Calculated properties

## LaAgSb2O5 in Pca21
r2SCAN+rVV10 results
E_form: -2.0 eV per atom

## MnNTa in P4/nmm, double counting: following, bands: pbesol, kelvin: 600
PBEsol+DMFT at 600 K, paramagnetic results
Eg (DMFT, paramagnetic): 0.0 eV
DMFT mass renormalization: 4.05
γ per formula unit (DMFT): 67.1 mJ/(mol K²)
long-time μ_loc (DMFT): 1.81 μ_B
instantaneous on-site magnetic moment m_inst (DMFT): 2.59 μ_B

## CrO4Re in P-1
r2SCAN+U results
compression modulus: 241 GPa

## kawazulite (Bi2SeTe2)
r2SCAN+rVV10 results
computed direct band gap: 0.54 eV
experimental value: band gap = 0.3 eV (n-type)

## Bi2HfMgO8 in Imm2
G0W0 from r2SCAN (with r2SCAN's spin-orbit coupling added) results
computed G0W0+SOC direct band gap: 1.45 eV
computed ΔEg (direct minus fundamental, SOC-corrected G0W0): 0.00 eV

## AlBNiO4 in Pnma
r2SCAN+U results
E_form: -2.6 eV per atom

## CuF7Ni in Imma
derived from the RPA on formation and cohesion (on r2SCAN's orbitals) results
ΔEf per F atom (RPA): -1.65 eV

## Bi2GeSe4 in R-3m
r2SCAN+D4 results
E_form: -0.4 eV per atom